Simulation summary

[RPBE ΔSCF on r2SCAN+rVV10 geometries] clean (010)-oriented NiSi surface (Pnma convention, b shorter than a and c), surface Si atom (bonded to 4 Ni and Si, and to C of the adsorbate; 0.2 Å above the adsorbate-free surface's top heavy atom; one of 3 alike) beside intact adsorbed aniline, areal coverage of 0.89 per square nanometer (remark: its lab check passed, but had no case like this; the thin slab distorts; the surface is metastable, as it has a lower form): silicon 2p3/2 electron binding energy below the Fermi level after calibration against a single experimental peak = 99.48 eV, ΔBE(Si 2p3/2) vs. the substrate peak = -0.20 eV
[PBEsol ΔSCF on r2SCAN+rVV10 geometries] dimerized Si(100) (2×1) with a monolayer of H, one on each dimer atom, surface Si atom (bonded to H and 2 Si, and to O of the adsorbate; level with the adsorbate-free surface's top heavy atom) beside reacted AlMe2(OiPr) (inserted into a surface Si-Si bond), areal coverage of 0.85 per square nanometer (remark: its lab check passed, but had no case like this; other products may be lower): binding energy Eb of the silicon 2p3/2 level with respect to the vacuum level of the surface without adsorbates (calibrated to one measured line) = 105.25 eV, ΔBE(Si 2p3/2) vs. the substrate peak = 1.26 eV
[PBEsol ΔSCF on r2SCAN+rVV10 geometries] α-cristobalite SiO2(101) surface with 4.9 single silanol groups per nm², surface Si atom (bonded to 4 O; 2.3 Å below the surface's top heavy atom; one of 4 alike) (remark: its lab check passed, but had no case like this): Si 2p3/2 ionization potential (IP, relative to vacuum, aligned to one experimental line) = 108.49 eV, ΔBE(Si 2p3/2) vs. the substrate peak = 0.09 eV
[PBEsol ΔSCF on r2SCAN+rVV10 geometries] β-Si3N4 (10-10) surface without adsorbates, surface Si atom (bonded to 4 N; 0.6 Å below the surface's top heavy atom; one of 3 alike) (remark: its lab check passed, but had no case like this): Si 2p3/2 ionization potential (IP, relative to vacuum, aligned to one experimental line) = 108.23 eV, ΔBE(Si 2p3/2) vs. the substrate peak = 0.96 eV
[r2SCAN ΔSCF on r2SCAN+rVV10 geometries] clean CoSi2(111) with the surface stacking sequence Si/Co/Si, surface Si atom (bonded to 3 Co and 3 Si, and to S of the adsorbate; level with the adsorbate-free surface's top heavy atom) beside reacted H2S (split into SH (on Co and Si) and H (on Co)), areal coverage of 0.91 per square nanometer (remark: its lab check passed, but had no case like this; other products may be lower): silicon 2p3/2 electron binding energy below the Fermi level after calibration against a single experimental peak = 99.39 eV, ΔBE(Si 2p3/2) vs. the substrate peak = 0.00 eV, initial-state contribution to the Si 2p3/2 core-level shift relative to the substrate peak = 0.06 eV, final-state (screening) contribution to the Si 2p3/2 binding energy shift from the substrate line = -0.06 eV
[PBEsol ΔSCF on r2SCAN+rVV10 geometries] clean a-InGaZnO4 slab, Si atom (in SiH3; bonded to 3 H, and to O of the surface; one of 2 alike) of reacted Si2H6 (split into H3OSi (with O from the slab, with no bond to the surface) and SiH3 (on O)), areal coverage of 0.86 per square nanometer (remark: its lab check passed, but had no case like this; one small patch, and a learned potential made the glass; other products may be lower): binding energy Eb of the silicon 2p3/2 level with respect to the vacuum level of the surface without adsorbates (calibrated to one measured line) = 106.88 eV
[r2SCAN ΔSCF on r2SCAN+rVV10 geometries] Si0.5Ge0.5(100), with OH on each dimer's Si and H on its Ge, on alternate sides of the row, surface Si atom (bonded to 2 Si and Ge, and to O of the adsorbate; 2.8 Å below the adsorbate-free surface's top heavy atom) beside reacted O2 (inserted into a surface Si-Si bond), coverage 0.82 per nm² (remark: one random arrangement of the alloy; other products may be lower): binding energy Eb of the silicon 2p3/2 level with respect to the vacuum level of the surface without adsorbates (calibrated to one measured line) = 104.42 eV, ΔBE(Si 2p3/2) vs. the substrate peak = 0.78 eV, initial-state contribution to the Si 2p3/2 core-level shift relative to the substrate peak = 0.46 eV, final-state (screening) contribution to the Si 2p3/2 binding energy shift from the substrate line = 0.32 eV